Li2TiMoO6 [R3], +3% biaxial strain in the (11-20) plane by GGA-PBE (remark: doubtful) -> hole effective mass (harmonic mean over directions) 2.447 m_e
K5 Li1 Se3 [P$\bar{6}$2m] by PBE+D3 (remark: doubtful) -> hole effective mass (harmonic mean over directions) 2.042 m_e
Ge1 Hf1 O4 [P6$_3$mc] by r²SCAN (remark: doubtful) -> hole effective mass (harmonic mean over directions) 3.025 m_e
BaSrTi2O6 [Fm-3m], -4.5% uniaxial strain along [111] by BLYP -> hole effective mass (harmonic mean over directions) 1.190 m_e
InNbC2 [P63mc] by GGA-PBEsol -> hole effective mass (harmonic mean over directions) 0.650 m_e
LiNbO3-type ZnGeO3 [R3c], +2% biaxial strain in the (0001) plane by GGA-PBEsol -> hole effective mass (harmonic mean over directions) 3.479 m_e, strain-induced change in total energy 10.32 meV per atom, mean in-plane stress (negative in compression) 8.736 GPa
Al3 In1 Se6 [Cm] by r²SCAN (remark: doubtful) -> hole effective mass (harmonic mean over directions) 0.916 m_e
C1 O4 Si1 [F$\bar{4}$3m] by GGA-PBE (remark: doubtful) -> hole effective mass (harmonic mean over directions) 1.454 m_e
K2 Se5 Sn2 [C2/c], pressurized to 1.5 GPa by r²SCAN -> hole effective mass (harmonic mean over directions) 0.943 m_e
B1 In2 N4 Sc1 [C2/m] by LDA (remark: doubtful) -> hole effective mass (harmonic mean over directions) 0.670 m_e
Ge1 O8 Ti1 Zr2 [Cm], biaxially strained by -3.6% in the (010) plane, cell otherwise fixed by GGA-PBEsol (remark: doubtful) -> hole effective mass (harmonic mean over directions) 1.546 m_e
Cd7 S5 Se2 [I$\bar{4}$m2] by LDA -> hole effective mass (harmonic mean over directions) 0.201 m_e
As1 Bi3 O7 [P$\bar{1}$] by LDA -> hole effective mass (harmonic mean over directions) 1.827 m_e
O9 Pb3 Ti2 Zr1 [Pmm2], under biaxial strain of +2% in the (001) plane by GLLB-SC (remark: doubtful) -> hole effective mass (harmonic mean over directions) 0.664 m_e
O3 Sc1 Y1 [R$\bar{3}$c] by GGA-PBE -> hole effective mass (harmonic mean over directions) 0.838 m_e
K2SnCl6 [P21/c] by TASK (remark: doubtful) -> hole effective mass (harmonic mean over directions) 3.299 m_e
Al2 In1 N4 Sc1 [P3m1], under biaxial strain of -2.25% in the (11$\bar{2}$0) plane by LDA -> hole effective mass (harmonic mean over directions) 0.742 m_e
15R-ZnS [R3m], +2.25% shear strain between [11-20] and [1-100] by GGA-PBE -> hole effective mass (harmonic mean over directions) 0.471 m_e, strain-induced change in total energy 0.848 meV per atom, shear stress 0.678 GPa; vs measured: unstrained ZnS (phase not stated): hole mass 0.58 m_e
Ba1 F6 Pt1 [R$\bar{3}$] by GGA-PBE (remark: doubtful) -> hole effective mass (harmonic mean over directions) 4.279 m_e
HfZr3O8 [Amm2], +1% biaxial strain in the (010) plane, other dimensions held by GGA-PBEsol (remark: doubtful) -> hole effective mass (harmonic mean over directions) 1.548 m_e
Ag1 Au1 K4 P2 [Cm] by GGA-PBEsol (remark: doubtful) -> hole effective mass (harmonic mean over directions) 1.744 m_e
Hf2 La1 Na1 O6 [I$\bar{4}$2m] by GGA-PBE -> hole effective mass (harmonic mean over directions) 1.232 m_e
BiSb5Se2Te7, sheet by r²SCAN -> hole effective mass (harmonic mean over directions) 0.442 m_e
C3 Si2 [R3m], biaxially strained by +1.5% in the (0001) plane, cell otherwise fixed by GGA-PBEsol -> hole effective mass (harmonic mean over directions) 0.601 m_e, strain-induced change in total energy 7.768 meV per atom, mean in-plane stress (negative in compression) 8.303 GPa
Cd1 Cs1 Se3 Y1 [Cmcm] by LDA -> hole effective mass (harmonic mean over directions) 0.412 m_e
NaLaZr2O6 [Pmm2], at 3 GPa by GGA-PBE (remark: doubtful) -> hole effective mass (harmonic mean over directions) 1.868 m_e
Zr2GeO6 [P-3m1] by r²SCAN -> hole effective mass (harmonic mean over directions) 1.105 m_e
Ge1 Mg2 O6 Sn1 [R3] by revPBE+D3(BJ) -> hole effective mass (harmonic mean over directions) 2.053 m_e, Hill shear modulus 88.15 GPa, Hill Young's modulus E$_H$ 221.4 GPa, single-crystal elastic constant C11 310.5 GPa, single-crystal elastic constant C12 117.9 GPa
Mg1 O2 Sn1 [Aem2] by LDA (remark: doubtful) -> hole effective mass (harmonic mean over directions) 1.477 m_e
Bi3 Sb1 Te6, two-dimensional crystal, both in-plane lattice constants changed by -3% by GGA-PBEsol -> hole effective mass (harmonic mean over directions) 0.288 m_e, strain-induced change in total energy 14.41 meV per atom, avg. in-plane σ$_{2D}$ (tension > 0) -2.444 N/m
Hf1 O4 Sn1 [Cmmm], [010] axis strained uniaxially by +1% by rSCAN -> hole effective mass (harmonic mean over directions) 1.724 m_e
F4 Mg1 Pb1 [Pmn2$_1$] by LDA -> hole effective mass (harmonic mean over directions) 2.598 m_e